We ran rVV10 on a sheet of MnGeSe4 [P2/m] (2 layers) and found that its cleavage energy is 0.43 J/m².